{"formula": "gaseous tris(tert-butyl)gallium (Ga(tBu)3)", "case": "C atom (bonded to 3 C and Ga; one of 3 alike), in the isolated-molecule limit", "xc": "RPBE ΔSCF on r²SCAN+rVV10 geometries", "remark": "its lab check passed, but lacked some of these elements", "C 1s binding energy (referenced to the vacuum level, calibrated to one measured line) [eV]": 289.47, "XPS chemical shift of C 1s vs. C bonded to 4 H in CH4(g) [eV]": -1.37}
{"formula": "Si(100)-(2×1), with one H on each dimer atom", "case": "C atom (in C13H17HfO; bonded to 3 H and C; 3.8 Å above the adsorbate-free surface's top heavy atom) of the adsorbed product of the step Si-H* + Hf(MeCp)2Me(OMe) → Si-Hf(MeCp)2(OMe)* + CH4, coverage 0.85 per nm²", "xc": "r²SCAN ΔSCF on r²SCAN+rVV10 geometries", "remark": "its lab check passed, but had no case like this; the product may have lower forms", "EB(C 1s) (adsorbate-free surface E_vac = 0, calibrated to one experimental line) [eV]": 290.15}